interstitial H near the Si4O5N2/Si(001) interface, 0.9 Å into the Si from interface 2, bonded to 1 N at charge +1, bonded to 1 Si at charge -1, Fermi level at the VBM of Si, against H2 molecules
functional: r2SCAN
remark: one site in one model; not checked against measurements
E_f (q = +1): 0.37 eV
E_f (q = 0): 1.33 eV

a-HfAl2O5, reaction Al-O + NH3 → Al-NH2 + H-O of one molecule with one Al-O bond, at one 1.83 Å bond picked for a low transition state and for a low product, with the attacked Al bonded to 4 O, and the leaving O to 2 Al and 1 Hf at angles of 109° and 132° to the bond
functional: r²SCAN on r²SCAN+rVV10 geometries
remark: barely checked against measurements; a learned potential made the glass; other bonds change too; probably about 0.2 eV too low, to judge by coupled cluster on molecules; the search is unsure in glasses with a metal
TS energy (relative to the isolated molecule and bare glass): 1.56 eV

Ta(NH)Br3* dissociation to TaNBr3* + H* over ε-TaN(10-11) with N termination
functional: rev-vdW-DF2
remark: this method puts whole depositions too far uphill
ΔE_rxn (species adsorbed separately): -1.10 eV

amorphous InGaZnO_x (In/Ga/Zn molar ratio 3/1/2), O atom (neighbours Ga at 1.87 Å (which has 4 O), In at 2.17 Å (5 O), In at 2.21 Å (6 O); 2.96 Å from the defect) at an O vacancy (charge 0; the missing O was bonded to 1 In, 1 Ga and 2 Zn; nearest metals Ga at 1.7 Å, Zn at 1.8 Å, Zn at 1.9 Å, In at 2.6 Å and Ga at 3.3 Å), broadened by 1 eV, energy scale aligned to the experimental peak of ZnO
functional: r²SCAN with half a core hole
remark: not checked against measurements; a learned potential made the glass
maximum cross-section σ_max of the 1st of 3 O K-edge absorption peaks: 0.95 Mb
σ_abs at O K-edge peak 2 of 3: 1.04 Mb
σ_abs at the 3rd of 3 O K-edge peaks: 0.43 Mb

asymmetric 68° grain boundary (6 1 -13)/(-6 5 -7) in D022 Al3Ti
functional: r2SCAN
remark: not checked against measurements
grain boundary formation energy: 1.43 J m⁻²

LaPd2Ga3 in P6/mmm, structure optimized with r2SCAN
functional: r²SCAN + spin-orbit coupling
a-axis ρ₀λ figure of merit in the constant-mean-free-path approximation: 10.9 ×10⁻¹⁶ Ω m²
ρ₀λ product along c (constant mean free path approximation): 17.0 ×10⁻¹⁶ Ω m²
resistivity-mean free path product ρλ in the constant-λ approximation (from the orientationally averaged conductivity): 12.4 ×10⁻¹⁶ Ω m²

Ru(0001)-(2×2) with 0.25 ML of O in hcp sites, N atom (bonded to C and N, and to Ru of the surface) of intact adsorbed 1,2,4-triazole, adsorbed at a surface density of 0.99 × 10¹⁴ per cm²
functional: r²SCAN ΔSCF on r²SCAN+rVV10 geometries
remark: not checked against measurements
core-level N 1s binding-energy shift (relative to N bonded to C and N in gaseous triazole, after adding the adsorbate-free surface's work function): -0.51 eV
initial-state part of the N 1s shift (relative to N bonded to C and N in gaseous triazole, after adding the adsorbate-free surface's work function): 2.26 eV
final-state (screening) part of the N 1s shift (relative to N bonded to C and N in gaseous triazole, after adding the adsorbate-free surface's work function): -2.77 eV

neutral O atom interacting with a neutral La atom in vacuum, lowest-energy electronic solution found, vs. two non-interacting atoms
functional: scalar-relativistic Hartree-Fock
remark: not checked against measurements
interaction energy at a separation of 0.6 Å: 500.7 eV
interaction energy at a separation of 0.7 Å: 307.8 eV
interaction energy at a separation of 0.8 Å: 189.4 eV
interaction energy at a separation of 0.9 Å: 112.2 eV
interaction energy at a separation of 1 Å: 63.51 eV
interaction energy at a separation of 1.1 Å: 34.50 eV

bare Al(111), C atom (in C2H6Si; bonded to 3 H and Si; one of 2 alike) of the adsorbed product of the step SiMe3* → SiMe2* + Me* (earlier: SiMe3(NMe2) dissociates at its bond to NMe2), coverage 0.91 per nm²
functional: RPBE ΔSCF on r²SCAN+rVV10 geometries
remark: not checked against measurements; the product may have lower forms
C 1s BE shift from C attached to 3 H and one Si in TMSDMA vapor, after addition of the adsorbate-free substrate's work function: -1.83 eV

reaction TaF5(g) + SiH4(g) → Ta(SiH3)F4(g) + HF(g)
functional: ωB97M-V//ωB97X-D3(BJ)
remark: not checked against measurements
298 K activation enthalpy for the singlet channel measured from the separated-reactant asymptote: 185.1 kJ/mol

HfSi in Pnma, Hf-rich by 0.2 at.%
functional: RPBE + dilute-defect thermodynamics
remark: the same calculation in r2SCAN missed its lab check on diffusion in compounds
effective activation energy of Si vacancy diffusion along the c axis at 300 °C (formation + migration): 3.30 eV
total effective activation energy Qc for diffusion parallel to the c axis by the Hf antisite/vacancy defect pair at 300 °C, sum of formation and migration terms: 2.99 eV
effective diffusion activation energy, interstitial Si, c direction, 300 °C, including formation and migration contributions: 7.93 eV

amorphous In-Ga-Zn oxide (In:Ga:Zn = 2:2:1), O atom (bonded to 2 In, 1 Ga and 1 Zn at 1.90 to 2.63 Å), defect-free, quenched sample 6
functional: LAK on r²SCAN geometries
remark: such values missed their lab check; a learned potential made the glass
C_Q(¹⁷O): 3.73 MHz

Σ5 (310) symmetric tilt grain boundary about the [001] axis in L12 Al3Sc, with Mn substituting for Sc, 0.95 solute atoms/nm²
functional: r²SCAN + Landauer transport
remark: this method missed its lab check on pure metals' clean boundaries; what a magnetic solute adds depends strongly on the functional; may not be converged
change in specific resistance relative to the clean grain boundary: 0.15 fΩ m²
resistance-area product: 1.94 fΩ m²
average reflection probability R: 52.9 %
Landauer–Büttiker conductance per unit area: 0.2725 ×10¹⁵ S/m²

amorphous SiO2 with 4.1×10¹⁴ OH/cm², reaction O-H* + Hf(MeCp)2Me(OMe) → O-Hf(MeCp)2(OMe)* + CH4 (Hf(MeCp)2Me(OMe) = methoxo(methyl)bis(methylcyclopentadienyl)hafnium) at a full inhibitor layer of bis(dimethylamino)dimethylsilane (bound by SiMe2(NMe2)2 + H* → SiC4H12N* + C2H7N; 2.1 per nm²), less one molecule per cell,, 1.45 nm² surface unit cell
functional: r²SCAN+rVV10
remark: one patch of a glass that a learned potential made; the reference layer relaxed to a lower form; the slab has a lower form
Bader charge of the reacting O atom at the transition state: -1.50 e
Bader charge of the reacting H atom at the transition state: 0.54 e
Bader charge of the reacting Hf atom at the transition state: 2.33 e
Bader charge of the reacting C atom at the transition state: -0.49 e

polar o-HfO2 co-doped on the cation sublattice with Lu (3.12%) and Ta (3.12%), unstressed, one Hf30LuTaO64 SQS, +P to −P along the lowest unconstrained path located, 32 f.u. switched
functional: r²SCAN+rVV10
remark: not checked against measurements
polarisation switching barrier: 59.5 meV per formula unit

gas-phase abstraction reaction of MoCl4 with CH3 to give MoCl3 and CH3Cl
functional: transition-state theory with Eckart tunneling on r²SCAN-D4//ωB97X-D3(BJ)
remark: not checked against measurements
log10 of the bimolecular rate constant in cm³/(molecule·s) at 100 °C (high-pressure limit): -15.6
log10 of the bimolecular rate constant in cm³/(molecule·s) at 200 °C (high-pressure limit): -14.9
log10 of the bimolecular rate constant in cm³/(molecule·s) at 300 °C (high-pressure limit): -14.5
log10 of the bimolecular rate constant in cm³/(molecule·s) at 400 °C (high-pressure limit): -14.1

(001)-oriented silicon with an otherwise bare 2×1 surface and rebonded SB step edges, reaction SiH2Cl* → SiH2* + Cl* (decomposition of an adsorbed fragment; the group's Cl moves to a surface Si atom that is three or more bonds from its site, and its Si atom bonds to a surface Si atom that is bonded to its site) at two neighbouring rebonded atoms at a step's foot (Si-SiH2Cl and Si-Cl), surface cell area 4.73 nm²
functional: transition-state theory on rev-vdW-DF2//r²SCAN+rVV10
remark: r2SCAN+rVV10 missed its lab check on barriers; a bare dimer is flat rather than buckled in some state; its electronic state is in doubt; the steps were kept buckled, though a level form with spins is lower in some methods
log₁₀ of the first-order rate constant for barrier crossing at 400 °C, in s⁻¹: 6.1
log₁₀ of the first-order rate constant for barrier crossing at 600 °C, in s⁻¹: 7.7
log₁₀ of the first-order rate constant for barrier crossing at 800 °C, in s⁻¹: 8.7
log₁₀ of the first-order rate constant for barrier crossing at 1000 °C, in s⁻¹: 9.4

amorphous In-Ga-Zn oxide (In:Ga:Zn = 1:2:1), Ga atom (bonded to 4 O; 3.48 Å from the defect) at an O vacancy holding two H (charge 0; as two H on metals; the missing O was bonded to 1 In, 2 Ga and 1 Zn; nearest metals Zn at 1.9 Å, Ga at 2.0 Å, In at 2.2 Å, Ga at 3.0 Å and Ga at 3.2 Å)
functional: LAK on r²SCAN geometries
remark: such values missed their lab check; a learned potential made the glass; includes a lasting rearrangement of the glass
⁷¹Ga quadrupolar coupling constant C_Q: 22.4 MHz

gaseous CuBr2, name: copper dibromide
functional: r²SCAN-D4//ωB97X-D3(BJ)
remark: not checked against measurements; the double hybrid and the other functionals disagree
E(neutral) − E(anion) with both at the neutral equilibrium geometry: 3.68 eV
adiabatic electron affinity EA_ad: 3.68 eV
anion vertical detachment energy: 3.80 eV

amorphous HfO2 with 6.7 OH per nm², reaction O-H* + Ru(EtCp)2 → O-Ru(EtCp)* + EtCpH (Ru(EtCp)2 = bis(ethylcyclopentadienyl)ruthenium) at a full inhibitor layer of acetylacetone (enol) (bound by Hacac + OH* → C5H7O2* + H2O; 3.3 per nm²), 1.19 nm² cell
functional: r²SCAN+rVV10
remark: not checked against measurements; a surface atom is drawn up, over an unknown barrier; one patch of a glass that a learned potential made
reaction energy to the adsorbed products, relative to the separated reactants: 3.21 eV
E(separated products) − E(separated reactants): 4.10 eV

adsorbed MoF3 on β-phase Mo2N(001) with a mixed Mo–N termination
functional: detailed balance with unit sticking on rev-vdW-DF2
remark: this method missed its lab check on binding energies
base-10 logarithm of the desorption rate constant in s⁻¹ at 200 °C: -31.4
base-10 logarithm of the desorption rate constant in s⁻¹ at 300 °C: -22.7
base-10 logarithm of the desorption rate constant in s⁻¹ at 400 °C: -16.6

1L-MoS2 on polar 1L-Ga2S3 (α-In2Se3 type), 2×2 MoS2 on the tetrahedral side of a √3×√3 polar layer strained to match, 30° twist, P toward MoS2
functional: HSE06 on r²SCAN+rVV10 geometries
remark: not checked against measurements
conduction-band offset (CBO) of MoS2 with respect to the polar layer: -0.780 eV
MoS2 conduction band edge position versus the vacuum level outside the polar layer's bottom surface: -5.763 eV

reaction SiH2(CH=CH2)(g) + e⁻ → SiH2(g) + C2H3⁻(g)
functional: CCSD(T)//ωB97X-D3(BJ)
remark: not checked against measurements
0 K thermochemical limit for the reaction: 2.49 eV

gas-phase reaction Al(SiH3)Cl2 → Al(SiH3)Cl + Cl
functional: a collision-limit estimate on PBE0-D3(BJ)
remark: not checked against measurements
log10 k∞ (s⁻¹), upper bound, 200 °C: -34.6
log10 k∞ (s⁻¹), upper bound, 300 °C: -25.5
log10 k∞ (s⁻¹), upper bound, 400 °C: -19.1